Calculations on Cs2Hg2GeBr4 [I4/mmm] with r2SCAN+rVV10 yield a principal EFG component Vzz at the Cs site of 3.44 ×10²¹ V/m², a ηQ(Cs) of 0.00, a magnitude of CQ(Cs) of 0.285 MHz, a highest ν_NQR(Cs) of 0.061 MHz, a principal EFG component Vzz at the Ge site of -10.8 ×10²¹ V/m² and a ηQ(Ge) of 0.00.

With DFT (r2SCAN), we obtain for CoIr₅ [Amm2, #38] a principal EFG component Vzz at the Co site of 1.06 ×10²¹ V/m², a ηQ(Co) of 0.49, a magnitude of CQ(Co) of 10.7 MHz and a highest ν_NQR(Co) of 2.24 MHz.

Calculations on Ba₃Pd₂Ag₇ [R3̄m, #166] with DFT (r2SCAN) yield a principal EFG component Vzz at the Pd site of -5.27 ×10²¹ V/m², a ηQ(Pd) of 0.00, a magnitude of CQ(Pd) of 84.2 MHz and a highest ν_NQR(Pd) of 25.3 MHz.

With DFT (r2SCAN), we obtain for Ta₄Cu₃ [P6/mmm, #191] a principal EFG component Vzz at the Cu site of -0.84 ×10²¹ V/m², a ηQ(Cu) of 0.49, a magnitude of CQ(Cu) of 4.49 MHz and a highest ν_NQR(Cu) of 2.33 MHz.

With r2SCAN+rVV10, we obtain for BaGe₂S₅ [Fd3̄m, #227] a principal EFG component Vzz at the Ba site of -13.7 ×10²¹ V/m², a ηQ(Ba) of 0.00, a magnitude of CQ(Ba) of 78.0 MHz, a highest ν_NQR(Ba) of 39.0 MHz, a principal EFG component Vzz at the Ge site of -5.07 ×10²¹ V/m² and a ηQ(Ge) of 0.00.

Calculations on La₄C₂S [R3̄m, #166] with r2SCAN+rVV10 yield a principal EFG component Vzz at the C site of 0.24 ×10²¹ V/m², a ηQ(C) of 0.00, a principal EFG component Vzz at the S site of 0.85 ×10²¹ V/m², a ηQ(S) of 0.00, a magnitude of CQ(S) of 1.43 MHz and a highest ν_NQR(S) of 0.714 MHz.

With r2SCAN+rVV10, we obtain for Cs2Cd3Te4 [Ibam] a principal EFG component Vzz at the Cs site of 1.35 ×10²¹ V/m², a ηQ(Cs) of 0.23, a magnitude of CQ(Cs) of 0.112 MHz, a highest ν_NQR(Cs) of 0.024 MHz, a principal EFG component Vzz at the Te site of -13.4 ×10²¹ V/m² and a ηQ(Te) of 0.69.

With r2SCAN+rVV10, we obtain for RaAg₂SnS₄ [I222, #23] a principal EFG component Vzz at the S site of 11.3 ×10²¹ V/m², a ηQ(S) of 0.83, a magnitude of CQ(S) of 19.0 MHz and a highest ν_NQR(S) of 10.5 MHz.

With r2SCAN+rVV10, we obtain for CaCuBi2 [P4/nmm] a principal EFG component Vzz at the Ca site of -0.21 ×10²¹ V/m², a ηQ(Ca) of 0.00, a magnitude of CQ(Ca) of 0.204 MHz, a highest ν_NQR(Ca) of 0.044 MHz, a principal EFG component Vzz at the Cu site of 0.30 ×10²¹ V/m² and a ηQ(Cu) of 0.00.

With r2SCAN+rVV10, we obtain for TlCeMgS₃ [Pnma, #62] a principal EFG component Vzz at the Tl site of -6.51 ×10²¹ V/m², a ηQ(Tl) of 0.16, a principal EFG component Vzz at the Mg site of 1.41 ×10²¹ V/m², a ηQ(Mg) of 0.40, a magnitude of CQ(Mg) of 6.77 MHz and a highest ν_NQR(Mg) of 1.97 MHz.

With DFT (r2SCAN), we obtain for Ti₆GaGe [P6̄m2, #187] a principal EFG component Vzz at the Ga site of -1.57 ×10²¹ V/m², a ηQ(Ga) of 0.00, a magnitude of CQ(Ga) of 6.49 MHz, a highest ν_NQR(Ga) of 3.25 MHz, a principal EFG component Vzz at the Ge site of -1.94 ×10²¹ V/m² and a ηQ(Ge) of 0.00.

Calculations on Cu₃FeS₄ [P4̄3m, #215] with DFT (r2SCAN) yield a principal EFG component Vzz at the Cu site of -1.40 ×10²¹ V/m², a ηQ(Cu) of 0.00, a magnitude of CQ(Cu) of 7.46 MHz, a highest ν_NQR(Cu) of 3.73 MHz, a principal EFG component Vzz at the Fe site of 0.00 ×10²¹ V/m² and a principal EFG component Vzz at the S site of 1.82 ×10²¹ V/m².